{"compound": "Bi2CaSrO6", "space_group": "R3, #146", "method": "r2SCAN", "remark": "doubtful: this method may have relaxed the cell to another structure than the given one", "bulk modulus B_0 [GPa]": 113}
{"compound": "NiHfGe2", "space_group": "P4/nmm, #129", "method": "r2SCAN", "bulk modulus B_0 [GPa]": 136}
{"compound": "Nb8V2Mo", "space_group": "C2/m", "method": "PBEsol", "bulk modulus B_0 [GPa]": 190}
{"compound": "Pb2HgHf6", "space_group": "P-62m, #189", "method": "PET-OMAD-S (machine-learned potential)", "remark": "doubtful: it relaxed to a cell whose proportions differ from the given one's by over 8%", "bulk modulus B_0 [GPa]": 111}
{"compound": "Al2Ga6P4Sb3As", "space_group": "Cm, #8", "method": "PET-OMat-S (machine-learned potential)", "bulk modulus B_0 [GPa]": 59}
{"compound": "Ni2Co6Fe", "space_group": "Immm, #71", "method": "PBEsol", "bulk modulus B_0 [GPa]": 234}
{"compound": "CuNi5Co4", "space_group": "Cm, #8", "method": "EAM (force field)", "bulk modulus B_0 [GPa]": 167}
{"compound": "Pt5RhTa6", "space_group": "Immm, #71", "method": "PET-OMat-S (machine-learned potential)", "bulk modulus B_0 [GPa]": 232}
{"compound": "ZnHg4SeTe4", "space_group": "P1", "method": "Stillinger-Weber (force field)", "bulk modulus B_0 [GPa]": 46}
{"compound": "VNbCdO6", "space_group": "Amm2, #38", "method": "PET-OMAD-S+D3(BJ) (machine-learned potential)", "bulk modulus B_0 [GPa]": 64}
{"compound": "CuNi3Pt12", "space_group": "P4/mmm, #123", "method": "MACE-MPA-0 (machine-learned potential)", "bulk modulus B_0 [GPa]": 234}
{"compound": "ZrAg2K2Te4", "space_group": "C222, #21", "method": "PBEsol", "bulk modulus B_0 [GPa]": 23}
{"compound": "ZnLaSi", "space_group": "Cmcm, #63", "method": "PET-OMAD-S (machine-learned potential)", "bulk modulus B_0 [GPa]": 78}
{"compound": "Ga2Ag3Sr", "space_group": "C2/m, #12", "method": "PET-OMat-S (machine-learned potential)", "bulk modulus B_0 [GPa]": 52}
{"compound": "WIr3ZrHf", "space_group": "R3m, #160", "method": "r2SCAN", "bulk modulus B_0 [GPa]": 257}
{"compound": "PtSn2Se6", "space_group": "P-31m, #162", "method": "r2SCAN+rVV10", "bulk modulus B_0 [GPa]": 33}
{"compound": "Cr3Mo4", "space_group": "I4/mmm, #139", "method": "PET-OMat-S (machine-learned potential)", "bulk modulus B_0 [GPa]": 234}
{"compound": "VGaO3", "space_group": "P63/mmc", "method": "SevenNet-0 (machine-learned potential)", "remark": "doubtful: the cell is unstable against strain in DFT", "bulk modulus B_0 [GPa]": 176}
{"compound": "Ga2Sr5", "space_group": "C2/c, #15", "method": "PET-OMAD-S (machine-learned potential)", "bulk modulus B_0 [GPa]": 19}
{"compound": "Cu4PbSrO6", "space_group": "C2/m, #12", "method": "MACE-MPA-0 (machine-learned potential)", "bulk modulus B_0 [GPa]": 82}
{"compound": "ZnMg3S3Te", "space_group": "Pm, #6", "method": "PBEsol", "bulk modulus B_0 [GPa]": 55}
{"compound": "LuYSb2O8", "space_group": "C2, #5", "method": "HSE06", "bulk modulus B_0 [GPa]": 159}
{"compound": "CaMgYZn", "space_group": "F-43m", "method": "SevenNet-l3i5 (machine-learned potential)", "bulk modulus B_0 [GPa]": 37}
{"compound": "Ag3SrBa2O6", "space_group": "C2/m, #12", "method": "r2SCAN", "bulk modulus B_0 [GPa]": 97}